DFT results

Crystal  Space group  System  Theory  Remark  Result
In2S5  C2/m, no. 12  -  LDA  doubtful: it includes the strain energy of another functional's geometry  formation energy -0.34 eV/atom
LiAgCl2  I-42d, no. 122  neutral Li antisite on the Ag site (LiAg), 32-atom supercell, elemental reference states  vdW-DF-cx  doubtful: it includes the strain energy of another functional's geometry  defect formation energy -3.03 eV
TiRh3  Pm-3m, no. 221  -  optPBE-vdW  -  electronic density of states near the Fermi level (within about 0.4 eV) 0.911 states/eV per atom
NiVO4  C2/c, no. 15  -  r²SCAN  -  net magnetic moment μ 0.17 μ_B/atom
Sc5GeSe5  C2/m, no. 12  -  GGA-PBEsol  -  min. optical phonon freq. at Γ (imag. as negative) 76.21 cm-1
Ti6VMoC4  R3m, no. 160  neutral vacancy on the Ti sublattice (v(Ti)) (site 1 of 2), 24-atom supercell, elemental reference states  r²SCAN-L  doubtful: it includes the strain energy of another functional's geometry  defect formation energy 3.94 eV
Cs3MnO3  P1, no. 1  substitutional Rb on the Cs site (RbCs) (5-fold site), 1 in every 12 substituted  r²SCAN+rVV10  doubtful: it includes the strain energy of another functional's geometry  substitutional energy 0.07 eV
B3N2As  I-4m2, no. 119  (100) slab, 8.5 Å thin film  HLE16  doubtful  electron work function 5.09 eV
MoSe3  Cmcm, no. 63  -  rSCAN  -  electronic density of states near the Fermi level (within about 0.4 eV) 0.531 states/eV per atom
Ba2SrS3  Immm, no. 71  (010) slab, 9.3 Å thin film  LDA  -  theoretical energy band gap 2.05 eV
Sr4SbTe3  Pm-3m  -  GGA-PBEsol  -  electronic density of states near the Fermi level (within about 0.4 eV) 0.497 states/eV per atom
Cd2SeTe  Pmm2, no. 25  -  HSE  -  theoretical largest energy gap near the Fermi level 1.307 eV; theoretical electronic gap between occupied and empty levels 1.307 eV
CaLaPd5P2  P4/mmm  Zr substituting for La, 1 in 4  r²SCAN-L  doubtful: it includes the strain energy of another functional's geometry  substitutional energy 2.09 eV
Cs2PdH2  Pnnm, no. 58  (001) slab, 10.8 Å thin film  HSE  -  surface energy 0.17 J/m^2
Pt5PdTe12  C2/m, no. 12  substitutional Se on the Te site (SeTe) (site 1 of 4), 1 in every 24 substituted  r²SCAN+rVV10  -  electronic density of states near the Fermi level (within about 0.4 eV) 0.354 states/eV per atom
NbIr2Cu  -  (100) slab, ~8 Å thick ({110} of the parent tetragonal lattice), outermost Cu replaced by Pd  HSE  -  theoretical energy band gap 0.00 eV
hcp Ag  P6_3/mmc, no. 194  substitutional Ta (TaAg), 1 in every 36 substituted  LDA  -  electronic density of states near the Fermi level (within about 0.4 eV) 0.371 states/eV per atom
SrB2C2  P4/mbm, no. 127  -  HSE  doubtful: it includes the strain energy of another functional's geometry  formation energy -0.32 eV/atom
ε-TiO  -  substitutional La on the Ti site (LaTi) (6-fold site), 1 in every 18 substituted  vdW-DF2  doubtful: it includes the strain energy of another functional's geometry  substitutional energy 1.79 eV
FeCo4Ge  -  (100) slab, thickness: approx. 15 Å, indexing: ordered cell, substitution: Ir for outermost Co  HISS  -  theoretical energy band gap 0.00 eV
Fr2HgF2Cl2  I4/mmm, no. 139  (100) slab, 9.9 Å thin film  r²SCAN+rVV10+SOC  doubtful: it includes the strain energy of another functional's geometry  surface energy 0.29 J/m^2
IrPdSi2  Pmc21  (010) surface, 12.1 Å film  GGA-PBEsol  -  electronic density of states near the Fermi level (within about 0.2 eV) 0.217 states/eV per atom
HfTi3O8  Immm, no. 71  substitutional S on the O site (SO) (site 2 of 3), 1 in every 32 substituted  optB88-vdW  doubtful: it includes the strain energy of another functional's geometry  substitutional energy 4.56 eV
Si7C4Ge3  P1  neutral C vacancy (site 2 of 4), 28-atom cell, from the pure elements  HSE  doubtful: it includes the strain energy of another functional's geometry  defect formation energy 1.30 eV